Simulation summary

compound, case, theory, remark, result
amorphous SiO2 with 4.1 OH per 100 Å² of surface, "reaction O-H* + Ru(tmm)(CO)3 → O-Ru(CO)3(tmm·H)* (Ru(tmm)(CO)3 = tricarbonyl(trimethylenemethane)ruthenium) at a full inhibitor layer of phenylphosphonic acid (bound by PhPO3H2 + OH* → PC6H6O3* + H2O; 3.4 per nm²), 1.45 nm² slab cell, gas phase at 10 Pa", transition-state theory on r2SCAN+rVV10, "not checked against measurements; a surface atom is drawn up, over an unknown barrier; from a constrained structure, not a true saddle; one patch of a glass that a learned potential made; the final products' energy is unknown; the slab has a lower form; with estimated vibrations", "log10 of the net rate per site in s⁻¹, ignoring competing reactions (150 °C) -53.5; log10 of the net rate per site in s⁻¹, ignoring competing reactions (250 °C) -43.6; log10 of the net rate per site in s⁻¹, ignoring competing reactions (350 °C) -36.9"
clean W(110) surface, "WOCl4 adsorbed on a full inhibitor layer of (dimethylamino)trimethylsilane (bound by SiMe3(NMe2) → SiC5H14N* + ½ H2; 2.0 per nm²), less one molecule per cell,, 1.48 nm² slab cell, gas phase at 10 Pa", transition-state theory on optB88-vdW//r2SCAN+rVV10, not checked against measurements; with estimated vibrations, "log10 of the equilibrium fractional coverage by the intact molecule, ignoring reactions (400 °C) 0.0"
"hydroxylated monoclinic HfO2(-111), with 2.3 terminal OH and 2.3 bridging OH per nm²", "tricarbonyl(trimethylenemethane)ruthenium adsorbed, 1.31 nm² cell, gas at 10 Pa", transition-state theory on rev-vdW-DF2//r2SCAN+rVV10, not checked against measurements, "log10 of the equilibrium fractional coverage by the intact molecule, ignoring reactions (250 °C) -8.3"
amorphous Si3N4 with surface densities of 4.3 NH2 and 4.3 NH per nm², "reaction N-H* + CCTBA → N-Co2(CO)6(C6H10·H)* (with further changes of bonds; CCTBA = dicobalt hexacarbonyl tert-butylacetylene), 1.16 nm² slab cell, gas phase at 10 Pa", transition-state theory on rev-vdW-DF2//r2SCAN+rVV10, "this method missed its lab check on sticking probabilities; a higher saddle may lie on the way; a lower path may exist; a lower, reacted state exists; its edge-sharing tetrahedra may be unusually reactive; one patch of a glass that a learned potential made; other bonds change too; the product can fall back, so it assumes a further step that takes 1 s; the slab has a lower form; with estimated vibrations", "log10 of the net rate per site in s⁻¹, ignoring competing reactions (150 °C) -17.5; log10 of the net rate per site in s⁻¹, ignoring competing reactions (250 °C) -14.3; log10 of the net rate per site in s⁻¹, ignoring competing reactions (350 °C) -12.8; log10 of the net rate per site in s⁻¹, ignoring competing reactions (450 °C) -12.8"
bare Cu(111), "TiI4 adsorbed on a full inhibitor layer of butanethiol (bound by BuSH → C4H9S* + ½ H2; 6.1 per nm²), 1.48 nm² cell", r2SCAN+rVV10, -, shortest distance from the molecule's I to an inhibitor's H 3.27 Å; height of the precursor's Ti above the undisturbed layer's top heavy atom 4.2 Å; net Bader charge of the adsorbed molecule -0.28 e
clean Mo(110) surface, "MoO2Cl2 adsorbed on a full inhibitor layer of benzenethiol (bound by PhSH → C6H5S* + ½ H2; 2.0 per nm²), A = 1.54 nm² per cell", transition-state theory on rev-vdW-DF2//r2SCAN+rVV10, "not checked against measurements; the inhibitors move aside, over an unknown barrier; with estimated vibrations", Arrhenius activation energy of molecular desorption (400 °C) 1.85 eV; log10 of the rate constant of molecular desorption in s⁻¹ (250 °C) 0.3; log10 of the rate constant of molecular desorption in s⁻¹ (400 °C) 4.3; log10 of the rate constant of molecular desorption in s⁻¹ (550 °C) 6.8
clean Ru(0001) surface, "reaction Hf(NMe2)4 → Hf(NMe2)3* + NMe2* (Hf(NMe2)4 = tetrakis(dimethylamido)hafnium) at a full inhibitor layer of diethyl disulfide (bound by Et2S2 → 2 C2H5S*; 2.5 per nm²), less one molecule per cell,, A = 1.57 nm² per cell", rev-vdW-DF2//r2SCAN+rVV10, not checked against measurements, "transition-state energy (relative to the separated reactants) -0.29 eV; activation barrier (from the adsorbed state) 0.57 eV; shift of the transition-state energy by the inhibitor (inhibited less uninhibited surface, each at its best site) 2.27 eV; reaction energy (from the separated reactants to the adsorbed products) -0.71 eV"
F-terminated TiN(111) (a full F monolayer on the sites of the next N layer), "tricarbonyl(2,3-dimethylbutadiene)ruthenium adsorbed, A = 0.93 nm² per cell", rev-vdW-DF2//r2SCAN+rVV10, not checked against measurements, molecular adsorption energy (negative if bound) -0.46 eV
amorphous Al2O3 with 7.2 OH per 100 Å² of surface, "reaction O-[C4H12NSi]* + MoO2(acac)2 → O-MoO(acac)2(O[C4H12NSi])* (MoO2(acac)2 = bis(acetylacetonato)dioxomolybdenum) at a full inhibitor layer of bis(dimethylamino)dimethylsilane (bound by SiMe2(NMe2)2 + H* → SiC4H12N* + C2H7N; 1.8 per nm²), A = 1.11 nm² per cell", r2SCAN+rVV10, not checked against measurements; one patch of a glass that a learned potential made; the slab has a lower form, transition-state energy (relative to the separated reactants) 1.71 eV; reaction energy (from the separated reactants to the adsorbed products) -0.55 eV
"Si(100)-(2×1), with one OH and one H on each dimer, and every OH on the same side of the row", "reaction O-H* + Hf(MeCp)2Me(OMe) → O-Hf(MeCp)2Me* + MeOH (Hf(MeCp)2Me(OMe) = methoxo(methyl)bis(methylcyclopentadienyl)hafnium), 1.18 nm² cell", HSE06-D3(BJ)//r2SCAN+rVV10, not checked against measurements, reaction energy (from the separated reactants to the adsorbed products) -1.39 eV; reaction energy (from the separated reactants to the separated products) -0.71 eV; desorption energy of the gaseous product 0.68 eV
"hydroxylated monoclinic ZrO2(-111), with 4.5 bridging OH per nm²", "reaction Ru(C6H6)(chd) → Ru(C6H6)* + chd (Ru(C6H6)(chd) = (benzene)(1,3-cyclohexadiene)ruthenium), 1.33 nm² cell, gas at 10 Pa", transition-state theory on HSE06-D3(BJ)//r2SCAN+rVV10, r2SCAN+rVV10 missed its lab check on sticking probabilities; a lower path may exist, "log10 of the net rate per site in s⁻¹, ignoring competing reactions (150 °C) -12.5; log10 of the net rate per site in s⁻¹, ignoring competing reactions (250 °C) -10.4; log10 of the net rate per site in s⁻¹, ignoring competing reactions (350 °C) -8.9; log10 of the net rate per site in s⁻¹, ignoring competing reactions (450 °C) -7.8"
"disordered RuO2 layer on Ru(0001), with 3.8 OH per nm² (a model of ruthenium's native oxide)", "reaction O-H* + Ru(EtCp)2 → O-Ru(EtCp)* + EtCpH (Ru(EtCp)2 = bis(ethylcyclopentadienyl)ruthenium) at a full inhibitor layer of bis(dimethylamino)dimethylsilane (bound by SiMe2(NMe2)2 + H* → SiC4H12N* + C2H7N; 1.9 per nm²), 1.57 nm² cell", r2SCAN+rVV10, a spectator ligand has slipped on or left its metal; one patch of a glass that a learned potential made, reacting H-C distance at the transition state 1.28 Å; reacting Ru-O distance at the transition state 2.03 Å; reacting O-H distance at the transition state 1.47 Å; reacting Ru-C distance at the transition state (shortest of 5) 2.15 Å; reacting Ru-C distance at the transition state (longest of 5) 2.38 Å